Calculated properties

Task: estimate the r2SCAN+rVV10 result for chalcopyrite-type LiPN2.
Answer: frequency of ¹⁴N's highest NQR line 2.396 MHz